With r2SCAN+rVV10, we obtain for the ligand transfer F* + B(CH3)3 → CH3* + BF(CH3)2, which hands CH3 to a top Si atom (originally bonded to 3 O and 1 F) on alpha-cristobalite SiO2 (101) surface bearing 4.9 F per square nanometre (surface area of 1.63 nm² per cell) a C-Si separation at the saddle point (bond formed in the reaction) of 2.09 angstrom, a B-F separation at the saddle point (bond formed in the reaction) of 1.57 angstrom, a boron-carbon distance in the transition-state geometry, for the bond that breaks of 1.82 angstrom, a fluorine-silicon distance in the transition-state geometry, for the bond that breaks of 1.79 angstrom and a lower bound on ν‡, the imaginary frequency at the saddle point of 209 1/cm.